Computed values

Calculations on C5HF4N in Pnma with r²SCAN+rVV10 (remark: without LO-TO splitting) yield a highest phonon wavenumber at q = 0 (without LO–TO splitting) of 3242 cm^-1.

Calculations on the strontium ruthenium oxide Sr7Ru4O19 in C2/m with r²SCAN (remark: without LO-TO splitting) yield a highest phonon wavenumber at q = 0 (without LO–TO splitting) of 756 cm^-1.

Calculations on KAg2PS4 in I-42m with r²SCAN (remark: without LO-TO splitting) yield a highest phonon wavenumber at q = 0 (without LO–TO splitting) of 522 cm^-1.

With r²SCAN, we obtain for the magnesium zinc molybdenum oxide Mg2ZnMoO6 in R3 (remark: without LO-TO splitting) a highest phonon wavenumber at q = 0 (without LO–TO splitting) of 812 cm^-1.

With r²SCAN, we obtain for Hf3GeO8 in P-43m (remark: without LO-TO splitting) a highest phonon wavenumber at q = 0 (without LO–TO splitting) of 761 cm^-1.

Calculations on Sr2Sb2O2Te3 in C2/m with r²SCAN+rVV10 (remark: without LO-TO splitting) yield a highest phonon wavenumber at q = 0 (without LO–TO splitting) of 581 cm^-1.

Calculations on Tl2Au2P2Se6 in C2/m with r²SCAN+rVV10 (remark: without LO-TO splitting) yield a highest phonon wavenumber at q = 0 (without LO–TO splitting) of 483 cm^-1.

With r²SCAN, we obtain for the bismuth copper vanadium oxide Bi4Cu3V2O14 in P-1 (remark: has imaginary modes; without LO-TO splitting) a highest phonon wavenumber at q = 0 (without LO–TO splitting) of 913 cm^-1.

With r²SCAN+rVV10, we obtain for Th3P4-type Th3As4 (remark: without LO-TO splitting) a highest phonon wavenumber at q = 0 (without LO–TO splitting) of 194 cm^-1.

Calculations on ThPt2Ge2 in P4/nmm with r²SCAN (remark: has imaginary modes; without LO-TO splitting) yield a highest phonon wavenumber at q = 0 (without LO–TO splitting) of 246 cm^-1.

Calculations on the barium bismuth aluminum oxide BaBi2Al4O12 in I4/m with r²SCAN (remark: without LO-TO splitting) yield a highest phonon wavenumber at q = 0 (without LO–TO splitting) of 763 cm^-1.

With r²SCAN, we obtain for the calcium gallium nitride Ca6GaN5 in P63/mcm (remark: without LO-TO splitting) a highest phonon wavenumber at q = 0 (without LO–TO splitting) of 714 cm^-1.

With r²SCAN, we obtain for Rb2LiGaF6 in R-3m (remark: without LO-TO splitting) a highest phonon wavenumber at q = 0 (without LO–TO splitting) of 543 cm^-1.

With r²SCAN, we obtain for CuAl5Se8 in P-42m (remark: without LO-TO splitting) a highest phonon wavenumber at q = 0 (without LO–TO splitting) of 425 cm^-1.

With r²SCAN, we obtain for cubic perovskite cesium magnesium fluoride (remark: without LO-TO splitting) a highest phonon wavenumber at q = 0 (without LO–TO splitting) of 303 cm^-1.

With r²SCAN, we obtain for AgAlS2 (silver aluminum disulfide) in P3m1 (remark: without LO-TO splitting) a highest phonon wavenumber at q = 0 (without LO–TO splitting) of 445 cm^-1.

Calculations on the barium titanium oxide Ba3TiO5 in I4/mcm with r²SCAN (remark: has imaginary modes; without LO-TO splitting) yield a highest phonon wavenumber at q = 0 (without LO–TO splitting) of 771 cm^-1.

With r²SCAN+U, we obtain for SmVO3 in Pnma (remark: without LO-TO splitting) a highest phonon wavenumber at q = 0 (without LO–TO splitting) of 702 cm^-1.

Calculations on PdS2O6F2 in P-3 with r²SCAN+rVV10 (remark: without LO-TO splitting) yield a highest phonon wavenumber at q = 0 (without LO–TO splitting) of 1219 cm^-1.

With r²SCAN+U, we obtain for CoW(PO4)2 in P21/m (remark: without LO-TO splitting) a highest phonon wavenumber at q = 0 (without LO–TO splitting) of 1259 cm^-1.

With PBEsol+U, we obtain for SrCaCo(PO4)2 in P-1 (remark: without LO-TO splitting) a highest phonon wavenumber at q = 0 (without LO–TO splitting) of 1113 cm^-1.

With r²SCAN+rVV10, we obtain for Ca2ZnSbP in P21/m (remark: without LO-TO splitting) a highest phonon wavenumber at q = 0 (without LO–TO splitting) of 382 cm^-1.

Calculations on AsOF in Cc with r²SCAN+rVV10 (remark: without LO-TO splitting) yield a highest phonon wavenumber at q = 0 (without LO–TO splitting) of 794 cm^-1.

With r²SCAN+rVV10, we obtain for the copper gold indium telluride CuAuIn2Te4 in I-42m (remark: without LO-TO splitting) a highest phonon wavenumber at q = 0 (without LO–TO splitting) of 178 cm^-1.